crystal, symmetry, case, theory, remark, isotropic ¹³⁹La hyperfine coupling a [MHz], axial ¹³⁹La hyperfine coupling b (A∥ = a + 2b) [MHz]
hexagonal lanthana, #164, "Y–vacancy complex (Y_{La}–V_{O}), charge -1, spin 1/2, on the O site with 6 La at a mean 2.73 Å, about C1 symmetry, nucleus: La with 7 O at 2.36 to 2.84 Å, with the most spin", PBEsol on HSE06 geometries, this charge is never the stable one; the defect's images may have set the spin's place; the isotropic part lacks core polarization, 0.17, 4.82